First-principles data

We ran LAK on r²SCAN geometries on an O atom (bonded to 3 Ga at 1.82 to 1.98 Å) (the lower in coupling of 2 such) in Ga2O3 (amorphous) (defect-free quenched configuration #4) (remark: such values missed their lab check; a learned potential made the glass) and found that its ¹⁷O quadrupole coupling constant (C_Q) is -5.46 MHz.

When an O atom (bonded to 4 In; 3.66 Å from the defect) at interstitial H (charge -1; as a hydroxyl; nearest metals Ga at 2.4 Å, In at 2.4 Å, Zn at 2.6 Å, In at 2.8 Å and In at 3.1 Å) in amorphous indium gallium zinc oxide with an atomic ratio of In:Ga:Zn = 10:1:1 is calculated with r2SCAN meta-GGA (remark: such values missed their lab check; a learned potential made the glass; metals trap two of the electrons, and in HSE06 such forms are almost never as stable as charge +1; includes a lasting rearrangement of the glass), the ¹⁷O quadrupole coupling constant (C_Q) is 2.75 MHz and the quadrupolar asymmetry parameter ηQ is 0.43.

We ran HSE06 on r²SCAN geometries on an O atom (bonded to 3 In and 1 Zn at 1.96 to 2.62 Å) in amorphous In-Zn oxide (In:Zn = 1:3) (defect-free, quenched sample 2) (remark: such values missed their lab check; a learned potential made the glass) and found that its ¹⁷O quadrupole coupling constant (C_Q) is 1.68 MHz.

We ran r2SCAN meta-GGA on an O atom (bonded to 3 In and 1 Ga; 2.95 Å from the defect) at an O vacancy (charge 0; the missing O was bonded to 1 In, 1 Ga and 1 Zn; nearest metals Zn at 1.3 Å, Ga at 2.0 Å, In at 2.4 Å, Ga at 3.2 Å and Ga at 3.5 Å) in a-InGaZnO4 (cooling rate 270 K/ps) (remark: such values missed their lab check; a learned potential made the glass) and found that its ¹⁷O quadrupole coupling constant (C_Q) is -2.14 MHz and its quadrupolar asymmetry parameter ηQ is 0.79.

When an O atom (bonded to 4 Zn; 3.74 Å from the defect) at an O vacancy (charge +2; the missing O was bonded to 4 Zn; nearest metals Zn at 2.4 Å, Zn at 2.5 Å, Zn at 2.5 Å, Zn at 2.7 Å and Zn at 3.6 Å) in amorphous oxide of Ga and Zn in the atomic ratio 1:5 is calculated with HSE06 on r²SCAN geometries (remark: such values missed their lab check; a learned potential made the glass), the ¹⁷O quadrupole coupling constant (C_Q) is 2.88 MHz.

When an O atom (bonded to 3 Ga; 2.95 Å from the defect) at an O vacancy (charge 0; the missing O was bonded to 1 Ga and 3 Zn; nearest metals Zn at 1.4 Å, Ga at 1.6 Å, Zn at 2.0 Å, Zn at 2.0 Å and Ga at 3.1 Å) in amorphous In-Ga-Zn oxide (In:Ga:Zn = 1:3:2) is calculated with LAK on r²SCAN geometries (remark: such values missed their lab check; a learned potential made the glass), the ¹⁷O quadrupole coupling constant (C_Q) is 4.32 MHz.

When an O atom (bonded to 2 In, 1 Ga and 1 Zn; 2.77 Å from the defect) at an O vacancy holding one H (charge -1; as H on metal; the missing O was bonded to 1 In and 2 Ga; nearest metals Zn at 1.7 Å, In at 1.8 Å, In at 2.3 Å, In at 2.4 Å and Ga at 3.5 Å) in amorphous indium gallium zinc oxide with an atomic ratio of In:Ga:Zn = 4:1:1 is calculated with HSE06 on r²SCAN geometries (remark: such values missed their lab check; a learned potential made the glass; metals trap two of the electrons, and in HSE06 such forms are almost never as stable as charge +1), the ¹⁷O quadrupole coupling constant (C_Q) is 3.37 MHz.

We ran r2SCAN meta-GGA on an O atom (bonded to 2 In and 2 Zn; 3.04 Å from the defect) at an O vacancy (charge 0; the missing O was bonded to 4 Zn; nearest metals Zn at 1.6 Å, Zn at 1.7 Å, Zn at 1.8 Å, Zn at 1.9 Å and Zn at 2.7 Å) in amorphous In-Ga-Zn oxide (In:Ga:Zn = 1:3:6) (remark: such values missed their lab check; a learned potential made the glass) and found that its ¹⁷O quadrupole coupling constant (C_Q) is 1.54 MHz and its quadrupolar asymmetry parameter ηQ is 0.69.

We ran HSE06 on r²SCAN geometries on an O atom (bonded to 2 Ga and 1 Zn; 2.47 Å from the defect) at an O vacancy holding one H (charge -1; as H on metal; the missing O was bonded to 1 In, 2 Ga and 1 Zn; nearest metals Ga at 1.6 Å, In at 1.8 Å, Ga at 2.1 Å, Zn at 2.6 Å and Zn at 3.6 Å) in amorphous indium gallium zinc oxide with an atomic ratio of In:Ga:Zn = 1:2:1 (remark: such values missed their lab check; a learned potential made the glass; metals trap two of the electrons, and in HSE06 such forms are almost never as stable as charge +1) and found that its ¹⁷O quadrupole coupling constant (C_Q) is 5.16 MHz.

When an O atom (bonded to 4 In and 1 Zn; 3.00 Å from the defect) at an O vacancy (charge 0; the missing O was bonded to 2 In and 2 Zn; nearest metals In at 1.7 Å, Zn at 2.1 Å, In at 2.2 Å, Zn at 2.6 Å and Ga at 3.2 Å) in amorphous In-Ga-Zn oxide (In:Ga:Zn = 3:1:1) is calculated with LAK on r²SCAN geometries (remark: such values missed their lab check; a learned potential made the glass; the sign means little, as η is near 1), the ¹⁷O quadrupole coupling constant (C_Q) is 1.99 MHz.

We ran r2SCAN meta-GGA on an O atom (bonded to 1 Ga and 2 Zn; 3.87 Å from the defect) at interstitial H (charge -1; as H on metal; nearest metals Ga at 1.8 Å, In at 1.8 Å, Zn at 2.5 Å, In at 2.8 Å and Ga at 2.8 Å) in amorphous indium gallium zinc oxide with an atomic ratio of In:Ga:Zn = 4:2:3 (remark: such values missed their lab check; a learned potential made the glass; usually not the lowest form at this charge) and found that its ¹⁷O quadrupole coupling constant (C_Q) is 4.82 MHz and its quadrupolar asymmetry parameter ηQ is 0.80.

We ran LAK on r²SCAN geometries on an O atom (bonded to 1 In and 3 Zn; 3.60 Å from the defect) at interstitial H (charge -1; as H on metal; nearest metals Zn at 1.6 Å, In at 2.1 Å, In at 2.3 Å, Zn at 2.6 Å and Zn at 3.1 Å) in amorphous oxide of In and Zn in the atomic ratio 1:1 (remark: such values missed their lab check; a learned potential made the glass; usually not the lowest form at this charge; includes a lasting rearrangement of the glass) and found that its ¹⁷O quadrupole coupling constant (C_Q) is -2.34 MHz.

We ran r2SCAN meta-GGA on an O atom (bonded to 3 In at 2.08 to 2.13 Å) in amorphous oxide of In and Zn in the atomic ratio 5:1 (defect-free quenched configuration #2) (remark: such values missed their lab check; a learned potential made the glass) and found that its ¹⁷O quadrupole coupling constant (C_Q) is 4.24 MHz and its quadrupolar asymmetry parameter ηQ is 0.08.

We ran LAK on r²SCAN geometries on an O atom (bonded to 1 In, 2 Ga and 1 Zn; 2.53 Å from the defect) at interstitial H (charge -1; as a hydroxyl; nearest metals Zn at 2.5 Å, Zn at 2.6 Å, In at 2.6 Å, In at 2.8 Å and Ga at 2.8 Å) in amorphous indium gallium zinc oxide with an atomic ratio of In:Ga:Zn = 2:1:1 (remark: such values missed their lab check; a learned potential made the glass; metals trap two of the electrons, and in HSE06 such forms are almost never as stable as charge +1; includes a lasting rearrangement of the glass; the sign means little, as η is near 1) and found that its ¹⁷O quadrupole coupling constant (C_Q) is 3.58 MHz.

When an O atom (bonded to 1 Ga and 3 Zn; 3.99 Å from the defect) at an O vacancy holding one H (charge -1; as H on metal; the missing O was bonded to 1 In, 1 Ga and 2 Zn; nearest metals Zn at 2.0 Å, In at 2.1 Å, Zn at 2.3 Å, Ga at 2.4 Å and Zn at 2.9 Å) in amorphous indium gallium zinc oxide with an atomic ratio of In:Ga:Zn = 5:1:6 is calculated with LAK on r²SCAN geometries (remark: such values missed their lab check; a learned potential made the glass; it may ionize in a larger cell; metals trap two of the electrons, and in HSE06 such forms are almost never as stable as charge +1), the ¹⁷O quadrupole coupling constant (C_Q) is 4.38 MHz.

We ran r2SCAN meta-GGA on an O atom (bonded to 1 In and 3 Zn; 2.84 Å from the defect) at interstitial H (charge -1; as H on metal; nearest metals Zn at 1.7 Å, Zn at 1.8 Å, Zn at 2.2 Å, Zn at 2.7 Å and Zn at 2.9 Å) in amorphous indium gallium zinc oxide with an atomic ratio of In:Ga:Zn = 1:1:4 (remark: such values missed their lab check; a learned potential made the glass; usually not the lowest form at this charge) and found that its ¹⁷O quadrupole coupling constant (C_Q) is -3.46 MHz and its quadrupolar asymmetry parameter ηQ is 0.52.